Calculated properties

DD-RSH-CAM, with the vacuum from r2SCAN+rVV10 predicts that the (0001) trigonal MgPbGe₂Cl₁₄ surface [P3̄1c] (against: Si) has an ionisation energy (DD-RSH-CAM) of 10.44 eV and an electron affinity χ calculated with DD-RSH-CAM of 5.42 eV.
DD-RSH-CAM, with the vacuum from r2SCAN+rVV10 predicts that the (0001) rhombohedral BaGeO₃ surface [R3̄] has an ionisation energy (DD-RSH-CAM) of 3.65 eV and an electron affinity χ calculated with DD-RSH-CAM of -2.65 eV.
DD-RSH-CAM, with the vacuum from r2SCAN+rVV10 predicts that the (1 0 0) monoclinic PdNiO₄ surface [P2/c] has an ionisation energy (DD-RSH-CAM) of 9.45 eV and an electron affinity χ calculated with DD-RSH-CAM of 6.50 eV.
DD-RSH-CAM, with the vacuum from r2SCAN+rVV10 gives the (100) surface of HfZrO2(TeO3)2 [P21] an ionisation energy (DD-RSH-CAM) of 6.99 eV and an electron affinity χ calculated with DD-RSH-CAM of 1.16 eV.
DD-RSH-CAM, with the vacuum from r2SCAN+rVV10 predicts that the (0 0 1) triclinic AlCdCl₄ surface [P1̄] has an ionisation energy (DD-RSH-CAM) of 7.50 eV and an electron affinity χ calculated with DD-RSH-CAM of 2.24 eV.
DD-RSH-CAM, with the vacuum from r2SCAN+rVV10 predicts that the (0001) rhombohedral Cu₃K₃As₂ surface [R3̄m] has an ionisation energy (DD-RSH-CAM) of 3.05 eV and an electron affinity χ calculated with DD-RSH-CAM of 0.59 eV.
DD-RSH-CAM, with the vacuum from r2SCAN+rVV10 gives the (01-12) surface of HgZnO2 [R-3m] an ionisation energy (DD-RSH-CAM) of 7.04 eV and an electron affinity χ calculated with DD-RSH-CAM of 4.03 eV.
DD-RSH-CAM, with the vacuum from r2SCAN predicts that the (0001) rhombohedral ThNF surface [R3̄m] has an ionisation energy (DD-RSH-CAM) of 5.10 eV and an electron affinity χ calculated with DD-RSH-CAM of 1.17 eV.
DD-RSH-CAM, with the vacuum from r2SCAN+rVV10 gives the (1 1 0) monoclinic In₂Rb₄O₃ surface [C2/m] an ionisation energy (DD-RSH-CAM) of 2.28 eV and an electron affinity χ calculated with DD-RSH-CAM of 0.23 eV.
DD-RSH-CAM, with the vacuum from r2SCAN+rVV10 predicts that the (1 0 0) monoclinic Sc₁₆Pb₄O₁₉F₁₈ surface [C2] has an ionisation energy (DD-RSH-CAM) of 5.70 eV and an electron affinity χ calculated with DD-RSH-CAM of 1.11 eV.
DD-RSH-CAM, with the vacuum from r2SCAN gives the (0 1 0) orthorhombic AlTlO₂ surface [C222₁] an ionisation energy (DD-RSH-CAM) of 6.26 eV and an electron affinity χ calculated with DD-RSH-CAM of 1.42 eV.
DD-RSH-CAM, with the vacuum from r2SCAN+rVV10 gives the (0 0 1) monoclinic PbGeS₂ surface [P2₁] an ionisation energy (DD-RSH-CAM) of 4.50 eV and an electron affinity χ calculated with DD-RSH-CAM of 3.07 eV.
DD-RSH-CAM, with the vacuum from r2SCAN+rVV10 gives the (1 1 0) monoclinic SbO₅P surface [C2/c] an ionisation energy (DD-RSH-CAM) of 13.92 eV and an electron affinity χ calculated with DD-RSH-CAM of 6.66 eV.
DD-RSH-CAM, with the vacuum from r2SCAN+rVV10 gives the (0 0 1) tetragonal GaOCl surface [P4/nmm] an ionisation energy (DD-RSH-CAM) of 10.03 eV and an electron affinity χ calculated with DD-RSH-CAM of 4.02 eV.
DD-RSH-CAM, with the vacuum from r2SCAN+rVV10 predicts that the (0001) trigonal Cd₂HgF₆ surface [P3̄m1] has an ionisation energy (DD-RSH-CAM) of 11.17 eV and an electron affinity χ calculated with DD-RSH-CAM of 4.29 eV.
DD-RSH-CAM, with the vacuum from r2SCAN+rVV10 predicts that the (0001) trigonal MgLiCl₃ surface [P3̄1m] has an ionisation energy (DD-RSH-CAM) of 8.43 eV and an electron affinity χ calculated with DD-RSH-CAM of -0.59 eV.